Computed values

compound	system	functional	remark	energy required for desorption of the etch product [eV]
a-Al2O3 with 7.2 F/nm²	reaction Al(acac)3* → Al vacancy + Al(acac)3(g) at a top Al atom (originally bonded to 2 O and 2 F), periodic surface cell, 1.11 nm² in area	ωB97M-V//r2SCAN+rVV10	not checked against measurements; a state may be metastable; crowded by its periodic images; one patch of a glass that a learned potential made; the surface is metastable, as it has a lower form	2.41
a-HfO2 with 6.7 F/nm²	reaction Hf(NMe2)* + 3 F* → Hf vacancy + HfF3(NMe2)(g) at a top Hf atom (originally bonded to 5 F and 1 O), periodic surface cell, 1.19 nm² in area	RPBE//r2SCAN+rVV10	not checked against measurements; one patch of a glass that a learned potential made; the surface is metastable, as it has a lower form	1.34